Simulation summary

r²SCAN+rVV10 run on RbPaO3 [Pm-3m], (210) surface finished: surface energy per unit area = 1.3 J/m²
r²SCAN run on ScAl2N3(1 0 0) [Cmc21] finished: surface energy per unit area = 2.0 J/m²
r²SCAN run on HfNF [P21/c], (100) surface finished: surface energy per unit area = 0.9 J/m²
r²SCAN+rVV10 run on MgGeTe2 [P-3m1], (10-12) surface finished: surface energy per unit area = 0.4 J/m²
r²SCAN run on Ca2PtAu [Fm-3m], (331) surface finished: surface energy per unit area = 0.8 J/m²
GGA-PBE run on trinickel disulfide(11-23) [R32], no spin finished: surface energy per unit area = 0.8 J/m²
r²SCAN run on NdPaN2Se(2 0 1) [P2/m] finished: surface energy per unit area = 0.8 J/m²
r²SCAN+rVV10 run on NbRh(1 0 0) [Pmma] finished: surface energy per unit area = 2.6 J/m²
GGA-PBE run on Ba5Si3(1 1 2) [I4/mcm] finished: surface energy per unit area = 0.4 J/m²
r²SCAN+rVV10 run on KY2CuS4(1 3 0) [Cmcm] finished: surface energy per unit area = 0.6 J/m²
r²SCAN run on YbCuSb(10-11) [P63/mmc] finished: surface energy per unit area = 1.0 J/m²
r²SCAN run on KIr2Sb2(0 0 1) [I4/mmm], another cut finished: surface energy per unit area = 0.4 J/m²
r²SCAN+rVV10 run on La2RhPtH [Amm2], (001) surface finished: surface energy per unit area = 1.0 J/m²
GGA-PBE run on LiBaIr(0001) [P63/mmc] (remark: perhaps lowered by a distortion) finished: surface energy per unit area = 0.6 J/m²
r²SCAN+rVV10 run on YCuS2(0 0 1) [Pnma] finished: surface energy per unit area = 0.7 J/m²
r²SCAN+rVV10 run on BaLaRh2Si2(0 0 1) [Pmma] (remark: perhaps lowered by a distortion) finished: surface energy per unit area = 0.7 J/m²
r²SCAN+rVV10 run on LaCoGe(0 0 1) [P4/nmm] finished: surface energy per unit area = 0.6 J/m²
r²SCAN run on CsCl-type IrAl(2 1 0) finished: surface energy per unit area = 2.4 J/m²
r²SCAN run on HfBe2(0001) [P6/mmm] finished: surface energy per unit area = 2.5 J/m²
r²SCAN run on C15 LaRh2(1 1 1), another cut finished: surface energy per unit area = 1.6 J/m²
r²SCAN run on Ca2CuNiN2(0 1 1) [Pmmm], no spin finished: surface energy per unit area = 1.2 J/m²
optB86b-vdW run on Cu2GeI4 [C2/m], (001) surface finished: surface energy per unit area = 0.1 J/m²
r²SCAN+rVV10 run on indium nitride(11-20) finished: surface energy per unit area = 1.7 J/m²
r²SCAN+rVV10 run on YBeGe(10-12) [P63/mmc] finished: surface energy per unit area = 1.6 J/m²
r²SCAN+rVV10 run on Ta3BSe(0 1 0) [Cmcm] finished: surface energy per unit area = 0.3 J/m²
r²SCAN+rVV10 run on thorium(IV) nitride(01-18) [R-3m] (remark: may be polar) finished: surface energy per unit area = 1.5 J/m²
r²SCAN+rVV10 run on antiperovskite Sc3InB(2 1 0) finished: surface energy per unit area = 1.7 J/m²
r²SCAN run on KPd3In2 [P6/mmm], (10-10) surface finished: surface energy per unit area = 0.8 J/m²
GGA-PBE run on MgCu2-type SrAl2(3 1 1) [Fd-3m] finished: surface energy per unit area = 0.8 J/m²
r²SCAN run on AuAlO2(01-12) [R-3m] finished: surface energy per unit area = 1.0 J/m²
GGA-PBE run on LuPt(1 1 1) [Pm-3m] finished: surface energy per unit area = 1.3 J/m²
GGA-PBE run on Li2BaLaGe3(0 1 0) [Cmcm] finished: surface energy per unit area = 0.7 J/m²